{"formula": "H_i in a-In-Ga-Zn-O (In:Ga:Zn = 2:1:2)", "case": "number of atoms: 161, sample index: 7", "xc": "HSE06 (relaxed in HSE06) + transition-state theory with r2SCAN prefactors", "remark": "a learned potential made the glass; the activation energy is too high, to judge by measurements", "Ea(D) of the defect (q = +1, 100–400 °C) [eV]": 1.37, "base-10 logarithm of the diffusivity prefactor D0 in cm²/s in the +1 charge state, 100–400 °C": -0.9}
{"formula": "V_O in a-In-Zn-O (In:Zn = 1:3)", "case": "number of atoms: 153, sample index: 3", "xc": "r2SCAN + transition-state theory", "remark": "a learned potential made the glass; not checked against measurements", "Ea(D) of the defect (q = +2, 100–400 °C) [eV]": 1.54, "base-10 logarithm of the diffusivity prefactor D0 in cm²/s in the +2 charge state, 100–400 °C": -1.1}
{"formula": "an O vacancy in amorphous Ga2O3", "case": "180-atom sample no. 1", "xc": "HSE06 + transition-state theory with r2SCAN prefactors", "remark": "a learned potential made the glass; not checked against measurements; the highest saddle's energy is only estimated", "Ea(D) of the defect (q = +2, 100–400 °C) [eV]": 2.03, "base-10 logarithm of the diffusivity prefactor D0 in cm²/s in the +2 charge state, 100–400 °C": -0.4}
{"formula": "interstitial H in amorphous InGaZnO4 (cooled at 270 K/ps)", "case": "168-atom sample no. 1", "xc": "HSE06 (relaxed in HSE06) + transition-state theory with r2SCAN prefactors", "remark": "a learned potential made the glass; the activation energy is too high, to judge by measurements", "Ea(D) of the defect (q = +1, 100–400 °C) [eV]": 1.35, "base-10 logarithm of the diffusivity prefactor D0 in cm²/s in the +1 charge state, 100–400 °C": -0.8}
{"formula": "interstitial H in amorphous In-Zn oxide (In:Zn = 5:1)", "case": "174-atom sample no. 1", "xc": "DD-PBE0 + transition-state theory with r2SCAN prefactors", "remark": "a learned potential made the glass; the activation energy is too high, to judge by measurements", "Ea(D) of the defect (q = +1, 100–400 °C) [eV]": 1.09, "base-10 logarithm of the diffusivity prefactor D0 in cm²/s in the +1 charge state, 100–400 °C": -2.4}
{"formula": "oxygen vacancy (V_O) in amorphous indium gallium zinc oxide with In:Ga:Zn = 1:3:2", "case": "number of atoms: 168, sample index: 1", "xc": "HSE06 + transition-state theory with r2SCAN prefactors", "remark": "a learned potential made the glass; not checked against measurements; corrected for the glass's own relaxation", "Ea(D) of the defect (q = +2, 100–400 °C) [eV]": 1.62, "base-10 logarithm of the diffusivity prefactor D0 in cm²/s in the +2 charge state, 100–400 °C": -1.6}
{"formula": "hydrogen interstitial (H_i) in amorphous In-Ga oxide with In:Ga = 2:1", "case": "number of atoms: 180, sample index: 6", "xc": "HSE06 (relaxed in HSE06) + transition-state theory with r2SCAN prefactors", "remark": "a learned potential made the glass; the activation energy is too high, to judge by measurements", "Ea(D) of the defect (q = +1, 100–400 °C) [eV]": 1.41, "base-10 logarithm of the diffusivity prefactor D0 in cm²/s in the +1 charge state, 100–400 °C": -1.1}
{"formula": "oxygen vacancy (V_O) in amorphous indium gallium zinc oxide with In:Ga:Zn = 2:3:1", "case": "number of atoms: 174, sample index: 7", "xc": "r2SCAN + transition-state theory", "remark": "a learned potential made the glass; not checked against measurements; a lower path may be missing", "Ea(D) of the defect (q = +2, 100–400 °C) [eV]": 1.46, "base-10 logarithm of the diffusivity prefactor D0 in cm²/s in the +2 charge state, 100–400 °C": -1.2}
{"formula": "hydrogen interstitial (H_i) in amorphous Ga-Zn oxide with Ga:Zn = 1:5", "case": "average over samples", "xc": "HSE06 + transition-state theory with r2SCAN prefactors", "remark": "a learned potential made the glass; the activation energy is too high, to judge by measurements", "Ea(D) of the defect (q = +1, 100–400 °C) [eV]": 1.25}
{"formula": "O vacancy in a-In2O3", "case": "number of atoms: 180, sample index: 4", "xc": "HSE06 (relaxed in HSE06) + transition-state theory with r2SCAN prefactors", "remark": "a learned potential made the glass; not checked against measurements", "Ea(D) of the defect (q = +2, 100–400 °C) [eV]": 1.13, "base-10 logarithm of the diffusivity prefactor D0 in cm²/s in the +2 charge state, 100–400 °C": -1.3}
{"formula": "an O vacancy in amorphous Ga-Zn oxide (Ga:Zn = 5:1)", "case": "174-atom sample no. 2", "xc": "HSE06 (relaxed in HSE06) + transition-state theory with r2SCAN prefactors", "remark": "a learned potential made the glass; not checked against measurements", "Ea(D) of the defect (q = +2, 100–400 °C) [eV]": 1.63, "base-10 logarithm of the diffusivity prefactor D0 in cm²/s in the +2 charge state, 100–400 °C": -1.3}
{"formula": "hydrogen interstitial (H_i) in amorphous Ga-Zn oxide with Ga:Zn = 1:1", "case": "number of atoms: 162, sample index: 6", "xc": "HSE06 + transition-state theory with r2SCAN prefactors", "remark": "a learned potential made the glass; the activation energy is too high, to judge by measurements", "Ea(D) of the defect (q = +1, 100–400 °C) [eV]": 1.17, "base-10 logarithm of the diffusivity prefactor D0 in cm²/s in the +1 charge state, 100–400 °C": -2.0}
{"formula": "an O vacancy in amorphous In-Zn oxide (In:Zn = 1:5)", "case": "mean over samples", "xc": "HSE06 (relaxed in HSE06) + transition-state theory with r2SCAN prefactors", "remark": "a learned potential made the glass; not checked against measurements", "Ea(D) of the defect (q = +2, 100–400 °C) [eV]": 1.29}
{"formula": "H_i in a-In-Ga-Zn-O (In:Ga:Zn = 3:2:1)", "case": "number of atoms: 174, sample index: 5", "xc": "HISS + transition-state theory with r2SCAN prefactors", "remark": "a learned potential made the glass; the activation energy is too high, to judge by measurements", "Ea(D) of the defect (q = +1, 100–400 °C) [eV]": 1.07, "base-10 logarithm of the diffusivity prefactor D0 in cm²/s in the +1 charge state, 100–400 °C": -1.5}
{"formula": "H_i in a-In-Ga-Zn-O (In:Ga:Zn = 1:3:6)", "case": "number of atoms: 154, sample index: 3", "xc": "HISS + transition-state theory with r2SCAN prefactors", "remark": "a learned potential made the glass; the activation energy is too high, to judge by measurements", "Ea(D) of the defect (q = +1, 100–400 °C) [eV]": 1.34, "base-10 logarithm of the diffusivity prefactor D0 in cm²/s in the +1 charge state, 100–400 °C": -1.6}
{"formula": "H_i in a-In-Ga-Zn-O (In:Ga:Zn = 4:2:3)", "case": "number of atoms: 168, sample index: 4", "xc": "HSE06 + transition-state theory with r2SCAN prefactors", "remark": "a learned potential made the glass; the activation energy is too high, to judge by measurements", "Ea(D) of the defect (q = +1, 100–400 °C) [eV]": 1.64, "base-10 logarithm of the diffusivity prefactor D0 in cm²/s in the +1 charge state, 100–400 °C": -0.4}